{"formula": "cubic NbZrBaKO6", "sg": "F-43m", "xc": "HSE06@PBE", "calculated band gap [eV]": 4.22}
{"formula": "orthorhombic InB3N3As", "sg": "Pmm2", "case": "external pressure of 1 GPa", "xc": "r2SCAN+rVV10", "calculated band gap [eV]": 0.00}
{"formula": "In2AlBN4", "sg": "Cm", "xc": "DFT (r2SCAN)", "lattice constant a [Å]": 11.40, "lattice constant b [Å]": 3.190, "lattice constant c [Å]": 5.618, "density [g/cm³]": 5.831, "mean distance to the nearest neighbour [Å]": 1.793, "β of the conventional cell [°]": 115.6}
{"formula": "rhombohedral GaLaO3", "case": "starting from the R-3c structure", "xc": "hybrid DFT (HSE06)", "calculated band gap [eV]": 5.12, "experiment": "GaLaO3 (orthorhombic perovskite, Pnma): band gap 4.4 eV"}
{"formula": "orthorhombic Pb2Cs2H3Br3", "sg": "Pmm2", "xc": "DFT (PBEsol)", "formation energy [eV per atom]": -0.65}
{"formula": "monoclinic RuAs4", "sg": "P2_1/c", "case": "biaxial ε∥ = +2%, (100) plane", "xc": "PET-MAD-S 1.6 (machine-learned potential)", "volume [Å³ per atom]": 19.4}
{"formula": "orthorhombic GeSb2Se2Te2", "sg": "Imm2", "xc": "DFT (PBEsol)", "volume [Å³ per atom]": 28.7}
{"formula": "cubic Co4ZrSc", "sg": "F-43m", "xc": "SevenNet-0 (machine-learned potential)", "formation energy [eV per atom]": -0.35}
{"formula": "monoclinic IrNbSi2", "sg": "P2_1/m", "case": "external pressure of 6 GPa", "xc": "DFT (PBEsol)", "density of states within about 0.2 eV of the Fermi level [states/eV per atom]": 0.522}
{"formula": "ZrTaC2", "sg": "R-3m", "case": "+1.2% uniaxial strain along [0001]", "xc": "rev-vdW-DF2", "density of states within about 0.2 eV of the Fermi level [states/eV per atom]": 0.282, "mean Fermi velocity [10⁵ m/s]": 7.345, "energy relative to the unstrained cell [meV/atom]": 2.352, "uniaxial stress, positive in tension [GPa]": 5.272}
{"formula": "rhombohedral GaBSb2", "sg": "R3m", "xc": "revTPSS", "calculated band gap [eV]": 0.00}
{"formula": "trigonal Ga2Al3YN6", "sg": "P3m1", "xc": "r2SCAN0", "calculated band gap [eV]": 2.60}
{"formula": "MoWS4", "case": "two-dimensional structure, uniaxial ΔL/L0 = -0.75% along the in-plane direction orthogonal to a shortest lattice vector", "xc": "hybrid DFT (HSE06)", "calculated band gap [eV]": 2.24}
{"formula": "trigonal ZrLi2N2", "sg": "P-3m1", "case": "+3% [11-20] uniaxial strain, lateral dimensions fixed", "xc": "DFT (PBEsol)", "static dielectric constant": 41.3}
{"formula": "cubic NbKO3", "case": "+1.5% shear, axes [001] and [110]", "xc": "HSE03", "calculated band gap [eV]": 2.48}
{"formula": "InGaSe3", "case": "sheet, +1% uniaxial strain in its plane, at right angles to a shortest lattice vector", "xc": "PET-MAD-S 1.6 (machine-learned potential)", "energy relative to the unstrained cell [meV/atom]": 0.673, "uniaxial stress, positive in tension [N/m]": 0.763}
{"formula": "trigonal SnZnN2", "sg": "P3m1", "xc": "DFT (r2SCAN)", "remark": "doubtful: it includes the strain energy of another functional's geometry", "formation energy [eV per atom]": 0.00}
{"formula": "tetragonal Al2RhCo", "sg": "P4/mmm", "case": "external pressure of 12 GPa", "xc": "DFT (PBEsol)", "lattice constant a [Å]": 2.858, "lattice constant c [Å]": 5.681, "density [g/cm³]": 7.725, "mean distance to the nearest neighbour [Å]": 2.448, "mean distance from the Co site to its 8 nearest neighbours [Å]": 2.425}
{"formula": "rhombohedral HgIr4Mn2Ge", "sg": "R-3m", "case": "cell parameters taken from Mn2Co4HgGe", "xc": "DFT (PBE)", "density of states within about 0.2 eV of the Fermi level [states/eV per atom]": 0.537, "spin polarisation near the Fermi level [%]": 86.22, "largest spin moment on one atom [μB]": 3.181}
{"formula": "InGa4As5", "sg": "R3m", "case": "-1.6% uniaxial strain along [1-100]", "xc": "DFT (PBE)", "energy relative to the unstrained cell [meV/atom]": 1.904, "uniaxial stress, positive in tension [GPa]": -1.476}
{"formula": "BaZrTe3", "sg": "P63/mmc", "xc": "TPSS", "density of states within about 0.2 eV of the Fermi level [states/eV per atom]": 0.386}
{"formula": "A15 PtNb3", "sg": "Pm-3n", "case": "external pressure of 8 GPa", "xc": "PET-OMat-S (machine-learned potential)", "lowest optical phonon at the zone centre (negative if imaginary) [cm⁻¹]": 110.3}
{"formula": "Cu2O", "sg": "Pn-3m", "xc": "hybrid DFT (HSE06)", "calculated band gap [eV]": 1.96, "experiment": "band gap 2.1 eV (cuprite)"}
{"formula": "rhombohedral GaScAs2", "sg": "R-3m", "xc": "PET-MAD-S 1.6 (machine-learned potential)", "volume [Å³ per atom]": 19.8}